Computed values

crystal; symmetry; case; theory; remark; result
monoclinic Hf5S6Se2Te2; Cm, No. 8; Hf_i^{0} center, 30-atom supercell, elemental reference states; optB86b-vdW; doubtful: it includes the strain energy of another functional's geometry; energy of formation -0.87 eV
MgCrO3; R-3; (0001) surface, 9.1 Å film; HSE06 hybrid DFT; -; ionization potential 8.26 eV